Calculated properties

Compound  Space group  Case  Theory  Remark  Result
Cu₂NbTi  Pmm2  -  PBE  -  volume 14.9 Å³/atom
Ni₂PtSi₄Ti  Pm  +0.75% strain applied along the [001] axis  PBEsol  -  lattice constant a 5.635 Å; lattice constant b 3.055 Å; lattice constant c 6.211 Å; density 7.341 g/cm³; mean distance to the nearest neighbour 2.365 Å; shortest distance from Ni to its first shell of neighbours 2.313 Å
GeN₄OSeSi₃  P1  P1-type order, 42% pairs of dissimilar atoms  MACE-MPA-0 (machine-learned potential)  -  formation energy -1.00 eV/atom
ordered Sr₀.₅Ca₀.₅TiO₃  I-42m  -  PBEsol  doubtful  hole mass (harmonic mean over directions) 1.871 m_e
NbWS4  -  sheet, +1.2% biaxial strain in its plane  MS2  -  work function 6.07 eV
F₂TaTe  P4/mmm  -  SevenNet-l3i5 (machine-learned potential)  -  bulk modulus 87 GPa
SbGaNAs  P3m1  -  PBE  -  volume 20.6 Å³/atom
CeLaS₂Ta₂  P4mm  -  PBE  -  density 8.092 g/cm³; mean distance to the nearest neighbour 2.763 Å; lattice constant a 3.900 Å; lattice constant c 9.514 Å; mean distance from the S site to its first shell of neighbours 2.821 Å